Calculations on ordered Hf$_{0.25}$Zr$_{1.75}$S (space group Cm, No. 8) with DFT-PBEsol yield an energy of mixing from Hf2S and Zr2S in the P63/mmc structure of -0.030 meV/atom.